Calculated properties

At the r2SCAN ΔSCF on r2SCAN+rVV10 geometries level, an O atom (bonded to H and C; donating an H bond to O) of intact adsorbed CF3COOH on dehydrated amorphous SiO₂ with strained, exposed Si sites and 1.4 free OH/nm² (surface concentration Γ = 0.69 nm⁻²) (remark: its lab check passed, but had no case like this; one small patch, and a learned potential made the glass; the surface is metastable, as it has a lower form; at best metastable, as a reacted form is lower; less sure, as electrons probably drifted into a level that the hole pulls down) shows an O 1s core ionization energy (relative to the vacuum level of the surface with no adsorbate, calibrated using one experimental peak) of 541.11 eV, a binding energy offset of the oxygen 1s photoemission peak from the substrate's own peak of 2.94 eV and a final-state contribution to the O 1s core-level shift relative to the substrate peak of 0.10 eV.